Calculated properties

compound, space group, functional, result
TiNbGeC, P6₃mc, DFT (PBEsol), N(E) within ~0.2 eV of E_F 0.498 states/eV per atom; isotropic shear modulus μ (Hill approximation) 95.12 GPa; polycrystalline Young's modulus (Hill) 244.1 GPa; c11 276.6 GPa; c12 140.7 GPa; c13 136.8 GPa
ordered Hf₀.₅Zr₁.₅Ag, P4mm, HISS, N(E) within ~0.2 eV of E_F 0.332 states/eV per atom
Mo₂Ru₄AgAl, R3̄m, r2SCAN+SOC, N(E) within ~0.2 eV of E_F 0.304 states/eV per atom
antiperovskite Cu₃ZnN, -, mBEEF, N(E) within ~0.2 eV of E_F 0.410 states/eV per atom